First-principles data

Compound	Case	Theory	Remark	log10 of the net rate per site in s⁻¹ at 150 °C, ignoring competing reactions	log10 of the net rate per site in s⁻¹ at 250 °C, ignoring competing reactions	log10 of the net rate per site in s⁻¹ at 350 °C, ignoring competing reactions
a-SiO$_{2}$ with a surface OH coverage of 4.1 per nm²	reaction O-H* + Hf(MeCp)2Me2 → O-Hf(MeCp)2Me* + CH4 (Hf(MeCp)2Me2 = dimethylbis(methylcyclopentadienyl)hafnium) at a full inhibitor layer of acetic acid (bound by AcOH + OH* → C2H3O2* + H2O; 3.4 per nm²), A = 1.45 nm², P = 10 Pa	transition-state theory on rev-vdW-DF2//r2SCAN+rVV10	not checked against measurements; a spectator ligand has slipped on or left its metal; one patch of a glass that a learned potential made; the slab has a lower form; with estimated vibrations	-12.1	-10.2	-8.9